PBEsol+SOC predicts that LiCoCl3 in Cmc21 (spins alternating (001) planes) has a net magnetic moment of 0.00 μB per atom.

GGA-PBEsol predicts that Co2Nb in P63/mmc has a net magnetic moment of 0.25 μB per atom.

WC gives BaRhWO6 in P312 a net magnetic moment of 0.11 μB per atom.

HSE gives VZrPtTe6 in Cm a net magnetic moment of 0.17 μB per atom.

PBEsol+U predicts that VTiO4 in Pmc21 ((001) in-plane biaxial strain of +0.75%) has a net magnetic moment of 0.17 μB per atom.

HSE gives FeSCl in C2/m (remark: doubtful: a missing or small moment may come from starting with too little spin, or none) a net magnetic moment of 0.33 μB per atom.

MS-PBEl gives MnAg7 in I4/mmm a net magnetic moment of 0.00 μB per atom.

rVV10 gives SnV2HfS8 in P2/m (in the ferromagnetic phase) a net magnetic moment of 0.15 μB per atom.

GGA-PBEsol gives NiGeF4 in Pmn21 a net magnetic moment of 0.33 μB per atom.

r²SCAN predicts that Mn3CoNi4 in P4/mmm (-1.5% biaxial strain in the (001) plane) has a net magnetic moment of 1.86 μB per atom.

r²SCAN gives AlCoFe2Sc2 in C2/m a net magnetic moment of 0.64 μB per atom.

DFT-LDA predicts that cubic perovskite thallium manganese trichloride in Pm-3m has a net magnetic moment of 0.00 μB per atom.